First-principles data

TlVCl4 (space group No. 141) / hybrid DFT (HSE06) / calculated bandgap 3.23 eV
Hf2Ti4Ge3C3 (space group C2/c) / DFT (r2SCAN) / calculated bandgap 0.00 eV
Ag3NpCl8 (space group No. 166) / hybrid DFT (HSE06) / calculated bandgap 0.00 eV
CaZnInBr5 (space group C2/c) / r²SCAN+rVV10 / calculated bandgap 3.49 eV
Cs5ThSe4 (space group No. 12) / r²SCAN+rVV10 / calculated bandgap 0.00 eV
Ba2MnTaO6 (space group I4/mmm) / hybrid DFT (HSE06) / calculated bandgap 2.55 eV
RbTlZnF6 (space group P312) / hybrid DFT (HSE06) / calculated bandgap 5.16 eV
VBrCl3 (space group No. 11) / hybrid DFT (HSE06) / calculated bandgap 1.95 eV
La5GaSe8 (space group No. 82) / hybrid DFT (HSE06) / calculated bandgap 1.67 eV
NaMg3(CO3)4 (space group No. 155) / DFT (r2SCAN) / calculated bandgap 0.00 eV
Ba4Mn3O7(BO3) (space group Amm2) / hybrid DFT (HSE06) / calculated bandgap 2.47 eV
CaCo5Ge3 (space group No. 63) / hybrid DFT (HSE06) / calculated bandgap 0.00 eV